Computed values

With transition-state theory on ωB97M-V//r2SCAN+rVV10, we obtain for MoO2Cl2 adsorbed on a full inhibitor layer of acetylacetone (enol) (bound by Hacac + NH2* → C5H7O2* + NH3; 3.4 per nm²), less one molecule per cell, on a-Si₃N₄ with 4.3 NH₂/nm² and 4.3 NH/nm² (at a gas pressure of 10 Pa, in a 1.16 nm² simulation cell) (remark: not checked against measurements; one patch of a glass that a learned potential made; the slab has a lower form; with estimated vibrations) a log10 of the equilibrium fractional coverage by the intact molecule at 400 °C, ignoring reactions of -6.6. Calculations on tricarbonyl(trimethylenemethane)ruthenium adsorbed on a full inhibitor layer of 1,3-dimethylimidazol-2-ylidene (bound by IMe → C5H7N2* + ½ H2; 3.4 per nm²) on bare Cu(111) (1.48 nm² cell, gas at 10 Pa) with transition-state theory on optB88-vdW//r2SCAN+rVV10 (remark: not checked against measurements; with estimated vibrations) yield a log10 of the equilibrium fractional coverage by the intact molecule at 250 °C, ignoring reactions of -8.6. Calculations on ethanethiol adsorbed on bare tungsten(110) (at a gas pressure of 10 Pa, in a 1.13 nm² simulation cell) with transition-state theory on optB88-vdW//r2SCAN+rVV10 (remark: not checked against measurements) yield a log10 of the equilibrium fractional coverage by the intact molecule at 250 °C, ignoring reactions of 0.0. Calculations on bis(2,4-dimethylpentadienyl)ruthenium adsorbed on W native oxide, modeled as a-WO₃ with 4.1 OH/nm² (at a gas pressure of 10 Pa, in a 1.46 nm² simulation cell) with transition-state theory on optB88-vdW//r2SCAN+rVV10 (remark: not checked against measurements; one patch of a glass that a learned potential made) yield a log10 of the equilibrium fractional coverage by the intact molecule at 250 °C, ignoring reactions of -2.2.